trigonal Ga3In9S5Se6Te (P31m), -3% biaxial strain in the (0001) plane, other dimensions held; PBE+D3(BJ); ⟨dNN⟩ 2.538 angstrom; shortest Te nearest-neighbour distance 2.780 angstrom; largest Te–ligand distance in the first coordination shell 2.780 angstrom
rhombohedral Ag2O6SbTa (R-3), +3.6% shear strain between [1-100] and [0001]; DFT-PBE; ⟨dNN⟩ 2.084 angstrom; shortest Sb nearest-neighbour distance 1.999 angstrom; largest Sb–ligand distance in the first coordination shell 2.036 angstrom
Se2Sn, ultrathin sheet, on the lattice of SnS2; DFT-r2SCAN; ⟨dNN⟩ 2.670 angstrom; distance between the outermost atomic planes 3.250 angstrom; mean distance between the selenium site and the 3 closest atoms 2.670 angstrom
ZnSiO3 (R32), +2% biaxial strain in the (0001) plane, other dimensions held; DFT-PBEsol; ⟨dNN⟩ 1.858 angstrom; shortest O nearest-neighbour distance 1.808 angstrom; largest O–ligand distance in the first coordination shell 1.973 angstrom
CuGaAsCl (I212121), -2.4% biaxial strain in the (100) plane, other dimensions held; DFT-PBE; ⟨dNN⟩ 2.385 angstrom; shortest Ga nearest-neighbour distance 2.390 angstrom; largest Ga–ligand distance in the first coordination shell 2.606 angstrom
HfSSe, sheet, +2.4% biaxial strain in its plane; DFT-PBEsol; ⟨dNN⟩ 2.596 angstrom; distance between the outermost atomic planes 2.931 angstrom; shortest Hf nearest-neighbour distance 2.552 angstrom; largest Hf–ligand distance in the first coordination shell 2.684 angstrom
CdCl4Mn, ultrathin sheet, on the lattice of MgCdCl4; DFT-PBEsol; ⟨dNN⟩ 2.534 angstrom; distance between the outermost atomic planes 2.855 angstrom; mean distance between the manganese site and the 6 closest atoms 2.521 angstrom
Br4LaNd, ultrathin sheet, +3% biaxial strain in its plane; DFT-PBEsol; ⟨dNN⟩ 3.147 angstrom; distance between the outermost atomic planes 3.365 angstrom; shortest Br nearest-neighbour distance 3.145 angstrom; largest Br–ligand distance in the first coordination shell 3.796 angstrom
triclinic ordered BaHf0.75Zr0.25S3 (P-1), -3% uniaxial strain along [001], other dimensions held; DFT-r2SCAN; ⟨dNN⟩ 2.612 angstrom; shortest Ba nearest-neighbour distance 3.097 angstrom; largest Ba–ligand distance in the first coordination shell 3.424 angstrom
orthorhombic N2TaW (Pmm2), +1% biaxial strain in the (010) plane, other dimensions held; DFT-PBEsol; ⟨dNN⟩ 2.209 angstrom; shortest W nearest-neighbour distance 2.203 angstrom; largest W–ligand distance in the first coordination shell 2.219 angstrom
SrSi6N8 (Imm2), +3% shear strain between [001] and [100]; DFT-PBEsol; ⟨dNN⟩ 1.776 angstrom; shortest N nearest-neighbour distance 1.679 angstrom; largest N–ligand distance in the first coordination shell 1.774 angstrom
orthorhombic ClHLi2O (Pnma), +2.4% biaxial strain in the (001) plane, other dimensions held; DFT-PBEsol; ⟨dNN⟩ 1.635 angstrom; shortest Li nearest-neighbour distance 1.943 angstrom; largest Li–ligand distance in the first coordination shell 1.950 angstrom
KMgHBr2 (Pmmm), on the lattice of RbMgHBr2; DFT-PBEsol; ⟨dNN⟩ 2.564 angstrom; mean distance between the potassium site and the 8 closest atoms 3.387 angstrom
rhombohedral CPbSnTe (R3m), +3% uniaxial strain along [11-20], other dimensions held; rev-vdW-DF2; ⟨dNN⟩ 2.409 angstrom; shortest Pb nearest-neighbour distance 2.414 angstrom; largest Pb–ligand distance in the first coordination shell 2.414 angstrom
HfSe2SnTe2, ultrathin sheet, +2.4% biaxial strain in its plane; DFT-PBE; ⟨dNN⟩ 2.789 angstrom; distance between the outermost atomic planes 3.642 angstrom; shortest Te nearest-neighbour distance 2.918 angstrom; largest Te–ligand distance in the first coordination shell 3.041 angstrom
tetragonal BrCdI (P-4m2); PBE+D3(BJ) (remark: doubtful); ⟨dNN⟩ 2.725 angstrom; lattice parameter c 11.94 angstrom
cubic BPt3Sc (Pm-3m), on the lattice of ScRh3B; DFT-r2SCAN; ⟨dNN⟩ 2.218 angstrom; mean distance between the platinum site and the 2 closest atoms 2.048 angstrom
L12 Rh3Ti, on the lattice of TiPd3; DFT-PBEsol; ⟨dNN⟩ 2.736 angstrom; mean distance between the rhodium site and the 12 closest atoms 2.736 angstrom
Ga3PAs2 (P3m1), +1.5% shear strain between [0001] and [1-100]; DFT-PBE; ⟨dNN⟩ 2.432 angstrom; shortest Ga nearest-neighbour distance 2.387 angstrom; largest Ga–ligand distance in the first coordination shell 2.487 angstrom
W3Hf2Si10 (C2/m), on the lattice of W3Mo2Si10; DFT-r2SCAN; ⟨dNN⟩ 2.558 angstrom; mean distance between the hafnium site and the 10 closest atoms 2.643 angstrom
hexagonal HfN2W (P-6m2), +2.25% shear strain between [0001] and [11-20]; DFT-PBE; ⟨dNN⟩ 2.193 angstrom; shortest Hf nearest-neighbour distance 2.321 angstrom; largest Hf–ligand distance in the first coordination shell 2.382 angstrom
tetragonal AuCl4Na3 (I4/mmm), on the lattice of Ag3AuCl4; DFT-PBE; ⟨dNN⟩ 2.731 angstrom; mean distance between the sodium site and the 6 closest atoms 2.801 angstrom
hexagonal LaSi2 (P6/mmm), on the lattice of LaGa2; DFT-PBEsol; ⟨dNN⟩ 2.744 angstrom; mean distance between the silicon site and the 3 closest atoms 2.467 angstrom
orthorhombic AlC6Si2 (C222), on the lattice of AlSi2O6; DFT-PBEsol; ⟨dNN⟩ 1.729 angstrom; mean distance between the carbon site and the 2 closest atoms 1.621 angstrom